First-principles data

[transition-state theory on optB88-vdW//r2SCAN+rVV10] bare W(110), tetrakis(dimethylamido)hafnium adsorbed on a full inhibitor layer of butanethiol (bound by BuSH → C4H9S* + ½ H2; 6.1 per nm²), 1.48 nm² cell, gas at 10 Pa (remark: not checked against measurements; with estimated vibrations): log10 of the equilibrium fractional coverage by the intact molecule, ignoring reactions (250 °C) = -9.6
[transition-state theory on HSE06-D3(BJ)//r2SCAN+rVV10] OH-covered m-HfO2(-111) (terminal hydroxyls: 2.3 nm⁻², bridging hydroxyls: 2.3 nm⁻²), butanethiol adsorbed, at a gas pressure of 10 Pa, in a 1.31 nm² simulation cell (remark: not checked against measurements): log10 of the equilibrium fractional coverage by the intact molecule, ignoring reactions (250 °C) = -1.5